Q: What does r2SCAN fit to orders give for trigonal Ra4Ir2O9 (space group P-3m1) (transition: Curie)?
A: The MFA Curie temperature from a fit to different magnetic orderings is 594 K, the Weiss temperature θ from a fit to spin-configuration energies is 594 K and the spin-wave bandwidth from exchange constants fitted to magnetic orderings is 250 meV.